DFT results

crystal & space group & functional & result \\
\hline
tetragonal Zr-Ru-Au compound ZrRuAu2 & P4/mmm & PBEsol+DMFT & largest screened d-shell local moment in the paramagnetic phase 0.032 μB; maximum instantaneous local moment of a d shell 1.470 μB; quasiparticle mass enhancement factor m*/m_b 1.024 \\
hexagonal Nb4TiCN4 & P-6m2 & DFT-HSE06 & average DOS within approximately ±0.2 eV of the Fermi level 0.328 states/eV per atom \\
TaZr4Zn3 & P4/mmm & DFT (LDA) & theoretical energy gap 0.0 eV \\
monoclinic ordered YTa0.5Nb0.5O4 & P2 & DFT-r2SCAN & formation enthalpy -3.5 eV per atom \\